First-principles data

[r²SCAN+rVV10] hydroxylated α-cristobalite SiO2(101) with 4.9 single silanols per nm², reaction O-AlEt2* → O-Al(CH2CH2)* + C2H6 (hydrogen transfer between ligands; following O-H* + AlEt3 → O-AlEt2* + C2H6; the grafted Al is bonded to one O and one OH of the surface), 1.63 nm² slab cell (remark: not checked against measurements; a lower path may exist): forward reaction barrier, Ea,fwd = 2.96 eV, energy barrier of the reverse surface reaction, from adsorbed products = 1.38 eV